LaPtBi (No. 186) / PBEsol / c33 80.97 GPa / c44 48.49 GPa / Poisson's ratio (Voigt–Reuss–Hill average) 0.329 / vL (polycrystal) 3.273 km s⁻¹ / vt (polycrystal) 1.651 km s⁻¹ / ΘD (elastic) 187.4 K
Mg3Y2Cu (No. 194) / PBEsol / c33 78.91 GPa / c44 23.35 GPa / Poisson's ratio (Voigt–Reuss–Hill average) 0.327 / vL (polycrystal) 4.487 km s⁻¹ / vt (polycrystal) 2.276 km s⁻¹ / ΘD (elastic) 268.7 K
W4Cr5 (No. 139) / PBEsol / c33 515.6 GPa / c44 123.9 GPa / Poisson's ratio (Voigt–Reuss–Hill average) 0.295 / vL (polycrystal) 5.890 km s⁻¹ / vt (polycrystal) 3.177 km s⁻¹ / ΘD (elastic) 445.2 K
TiPt3Si6 (No. 156) / PBEsol / c33 320.1 GPa / c44 66.08 GPa / Poisson's ratio (Voigt–Reuss–Hill average) 0.359 / vL (polycrystal) 5.188 km s⁻¹ / vt (polycrystal) 2.435 km s⁻¹ / ΘD (elastic) 324.3 K
MgLaCu2Ga2 (No. 164) / PBEsol / c33 131.6 GPa / c44 43.48 GPa / Poisson's ratio (Voigt–Reuss–Hill average) 0.265 / vL (polycrystal) 4.754 km s⁻¹ / vt (polycrystal) 2.689 km s⁻¹ / ΘD (elastic) 337.4 K
Ca4Pd2N (No. 139) / PBEsol / c33 85.99 GPa / c44 13.42 GPa / Poisson's ratio (Voigt–Reuss–Hill average) 0.327 / vL (polycrystal) 4.437 km s⁻¹ / vt (polycrystal) 2.248 km s⁻¹ / ΘD (elastic) 264.9 K
Zr6Al2P (No. 189) / HSE06 / c33 151.0 GPa / c44 91.55 GPa / Poisson's ratio (Voigt–Reuss–Hill average) 0.285 / vL (polycrystal) 6.004 km s⁻¹ / vt (polycrystal) 3.290 km s⁻¹ / ΘD (elastic) 400.4 K
Ti2MoP2 (No. 127) / r2SCAN / c33 289.2 GPa / c44 120.9 GPa / Poisson's ratio (Voigt–Reuss–Hill average) 0.251 / vL (polycrystal) 7.363 km s⁻¹ / vt (polycrystal) 4.244 km s⁻¹ / ΘD (elastic) 580.7 K